Calculated properties

1. ScInCS [P2/m]: PET-OMat-S (machine-learned potential) formation energy referenced to the R$\bar{3}$m phases of Sc$_2$CS and In$_2$CS 38.74 meV atom⁻¹